First-principles data

Crystal, Space group, Case, Theory, Result
Ba3CaRu2O9, P-3m1, -, optB88-vdW+U, density of states within about 0.4 eV of the Fermi level 0.619 states/eV per atom
RbK₂LaI₆, R3, "neutral La_K (site 2 of 2), 30-atom supercell, referenced to the pure elements", MACE-MPA-0+D3(BJ) (machine-learned potential), defect formation energy 1.33 eV
monoclinic Y2O3, C2/m, "Ta substituting for Y (site 2 of 3), 1 in 18", BLYP, net spin moment of the cell 2 μB; largest spin moment on one atom 0.971 μB
TaNi₃ (0001) surface, P6₃/mmc, film thickness 8.5 Å, EAM (force field), surface energy 2.05 J/m2